Compound	Symmetry	System	Functional	Remark	Result
amorphous In-Ga-Zn oxide (In:Ga:Zn = 1:1:4)	-	In atom (with a share of the trapped electrons; neighbours O at 2.16, 2.24 and 2.33 Å; nearest metal Zn at 2.65 Å; 4.11 Å from the defect) at an O vacancy holding one H (charge -1; as H on metal; the missing O was bonded to 1 Ga and 3 Zn; nearest metals Ga at 1.7 Å, Zn at 2.0 Å, Zn at 2.5 Å, Zn at 2.6 Å and Zn at 3.3 Å)	DFT-r2SCAN	a learned potential made the glass; it may ionize in a larger cell; metals trap two of the electrons, and in HSE06 such forms are almost never as stable as charge +1; includes a lasting rearrangement of the glass	additional s electron count in the atom's sphere compared with its defect-free value 0.27
a free-standing (010) film of 6 cation layers cut from polar orthorhombic (Pca21) Hf0.5Zr0.5O2	-	polar axis c, Hf and Zr in alternate planes, with 1 × (O added as a peroxide) on each face per 27 Å² cell	r²SCAN+rVV10	the same calculation in HSE06 missed its lab check; the k-mesh can miss a band edge	depth of the bulk valence band maximum below the higher of the two surface vacuum levels 7.77 eV; ionization energy from the bulk VBM at the surface with the lower vacuum level 7.67 eV
Hf replacing one Si atom at a depth of 0.6 Å in Ni-terminated δ-Ni₂Si(100)	-	axes b < a < c	BEEF-vdW on rescaled rev-vdW-DF2 geometries	the same calculation in rev-vdW-DF2 missed its lab check on pure metals; the clean slab may be magnetic	substitutional energy of Hf at the Si site (μ_Hf and μ_Si from the pure solids) 1.02 eV
CuCl₂(s)	C2/m	etch reaction CuCl2(s) + 2 CH3OH(g) → Cu(OCH3)2(g) + 2 HCl(g)	RPBE//r²SCAN+rVV10	only r2SCAN+rVV10 has a lab check's verdict	ΔE_rxn per atom removed (overall reaction) 1.87 eV
4H-carborundum	-	complex formed by a carbon vacancy defect and hydrogen at an interstitial site, 4H polytype, charge +1, on the C site with 4 Si at 1.89 Å, atom: C with 4 Si at 1.88 to 1.91 Å, 3.0 Å from the defect	DFT-r2SCAN	-	ground-state q_Bader(C) -2.68 e; shift in the QTAIM atomic charge of C from its value in the defect-free crystal 0.05 e
gallium mononitride	-	strontium at the gallium position, with the pure elements as reservoirs	r²SCAN with HSE06 band edges	not converged with the cell's size; not checked against measurements	formation energy with the Fermi level at midgap 2.71 eV; most stable charge state with the Fermi level at midgap -1 e
O-site N dopant in amorphous InGaZnO (In/Ga/Zn = 3/2/1)	-	at an O site originally bonded to Ga at 1.85 Å, Ga at 1.88 Å, In at 2.20 Å	DFT-HSE06	a learned potential made the glass; not checked against measurements, and a related check on crystals missed; one site in one model	trap level Et − Ev (1+/1−) 1.81 eV
the reaction Cu(Cp)* → Cu(cyclo[CCHCHCHCH])* + H* on Al-terminated θ-CuAl2(001)	-	-	harmonic transition-state theory on RPBE//rev-vdW-DF2	-	log10 of the rate constant of the forward reaction in s⁻¹ at 200 °C -5.5; log10 of the rate constant of the forward reaction in s⁻¹ at 300 °C -2.4; log10 of the rate constant of the forward reaction in s⁻¹ at 400 °C -0.2; log10 of the backward rate constant in site⁻¹ s⁻¹ at 300 °C and unit coverages 1.3
missing oxygen atom in amorphous In-Ga oxide with an In-to-Ga atomic ratio of 2:1	-	180-atom sample no. 5, Fermi level at the conduction band minimum, against ½O2	DFT-HSE06	a learned potential made the glass; not checked against measurements; corrected for the glass's own relaxation	formation plus migration energy for long-range diffusion, from the lowest-energy site, charge state +2 2.14 eV
clean Co(0001) surface	-	reaction AcOH → OAc* + H* (by O-H scission; AcOH = acetic acid), 0.84 nm² cell	rev-vdW-DF2//r²SCAN+rVV10	not checked against measurements	ΔE_rxn (separated reactants → adsorbed products, surface annealed) -1.40 eV
amorphous Ga-Zn-O with Ga:Zn = 2:1	-	Ga atom (bonded to 4 O; 2.91 Å from the defect) at an O vacancy holding one H (charge -1; as H on metal; the missing O was bonded to 2 Ga and 2 Zn; nearest metals Ga at 1.1 Å, Ga at 1.7 Å, Zn at 2.5 Å, Ga at 3.2 Å and Zn at 3.4 Å)	HSE06 on r²SCAN geometries	such values missed their lab check; a learned potential made the glass; metals trap two of the electrons, and in HSE06 such forms are almost never as stable as charge +1; includes a lasting rearrangement of the glass	gallium-71 quadrupolar coupling C_Q -10.8 MHz
Ir(111), with a quarter layer of O in fcc hollows (2×2)	-	etch step HF(g) → F (on 1 Ir) + H (on 1 O) (HF splitting its H-F bond, starting over Ir and O), 1.02 nm² cell	r²SCAN+rVV10	not checked against measurements	intrinsic barrier from the adsorbed state 0.21 eV; energy of the transition state relative to the isolated reactants -0.17 eV; reverse barrier 0.34 eV; overall barrier (largest rise from any state to a later one) 0.21 eV
O vacancy defect near the interface of an amorphous Al₂O₃ film with a β-Ga₂O₃(2̄01) substrate	-	6.0 Å into the β-Ga2O3 from interface 1, total charge 0, reaction: the O vacancy + H2 → 2 H on its cations	DFT-r2SCAN	one path at one site in one model; not checked against measurements	reverse barrier 1.98 eV
Si(100)-(2×1):H with one H per dimer atom	-	bis(ethylcyclopentadienyl)ruthenium adsorbed on a full inhibitor layer of butylphosphonic acid (bound by BuPO3H2 + H* → PC4H10O3* + H2; 5.1 per nm²), 1.18 nm² cell	transition-state theory on HSE06-D3(BJ)//r²SCAN+rVV10	not checked against measurements; with estimated vibrations	log10 of the rate constant for non-dissociative desorption in s⁻¹ at 150 °C 12.3
the gas-phase reaction SnCl3(NHEt) → SnHCl3 + HN=CHMe	-	-	ωB97M-V//PBE0-D3(BJ)	not checked against measurements	single-step enthalpy barrier at 298 K 226.0 kJ/mol; ΔG‡ (298 K, 1 bar), one step 227 kJ/mol; ΔG‡ (500 K, 1 bar), one step 228 kJ/mol; ΔG‡ (700 K, 1 bar), one step 228 kJ/mol
interstitial B at the metastable form of the coincidence interface of tetragonal MoSi2(110) with O-terminated α-quartz SiO2(0001)	-	one solute atom per 1.59 nm², matched at 9:7 surface cells, rotated by 19°, SiO2 strained by 4.4% and 4%	DFT-r2SCAN	this method missed its lab check; an idealized interface, with no sites tried inside the SiO2; the partner has distorted; the clean interface may be only metastable; the host has moments that may be an artifact; the conductor would break within itself first; the fracture surfaces are metastable; the bare oxygen-rich face may have a lower form	Rice-Wang strengthening energy per solute atom (positive = strengthening, negative = embrittling), solute remaining on the MoSi₂ surface -0.32 eV; areal change in work of separation caused by the solute (negative if embrittling), solute on the MoSi₂ fracture surface -0.03 J/m^2